DFT results

crystal; system; functional; remark; Zn 2p3/2 core-level binding energy (CLBE, from the surface's pre-adsorption vacuum level, aligned to one measured peak) [eV]
fluorinated wurtzite-phase ZnO(10-10) carrying 11.9 F/nm²; "surface Zn atom (bonded to O and 2 F, and to Cl of the adsorbate; 0.1 Å below the adsorbate-free surface's top heavy atom) beside reacted TaCl5 (split into Cl4Ta (on F, O and Zn) and Cl (on Zn)), coverage = 0.75/nm2"; PBEsol ΔSCF on r2SCAN+rVV10 geometries; "its lab check passed, but had no case like this; the surface is metastable, as it has a lower form; its calibration, in a metal, may not carry over; other products may be lower"; 1028.79